| crystal | symmetry | case | theory | remark | theoretical band gap [eV] |
|---|---|---|---|---|---|
| PbBeF6 | No. 2 | - | r²SCAN | - | 3.15 |
| Sc2Zr4O8Se2S | No. 194 | - | HSE06 | - | 1.87 |
| La2IrGe2 | No. 141 | - | r²SCAN | - | 0.00 |
| BaFeTaO5 | No. 166 | - | r2SCAN+U | - | 1.73 |
| Bi2SnTe4 | No. 166 | - | r2SCAN+rVV10 | without spin-orbit coupling | 0.66 |
| Li2MnS2 | No. 139 | - | HSE06 | - | 2.74 |
| orthorhombic BeSiN2 | Pna21 | - | HSE06 | - | 6.49 |
| Bi3NiO6 | No. 193 | - | r2SCAN+U+rVV10 | - | 0.00 |
| Mg2TaO4 | Cm | - | r²SCAN | - | 0.80 |
| Ac4Ni3Pt2Hf5Ge4As2F10 | No. 160 | - | HSE06 | - | 0.29 |
| Na2Cd12S15 | No. 1 | start: HSE06 | GW (G0W0@HSE06) | - | 2.13 |
| Mn4PtAl2B4O12 | No. 121 | - | r2SCAN+U | - | 2.56 |